Simulation summary

Task: estimate the PET-MAD-S 1.6 (machine-learned potential) result for a 2D form of GeTe (germanium monotelluride).
Answer: lowest optical phonon frequency at Γ (imaginary shown as negative) 59.45 cm-1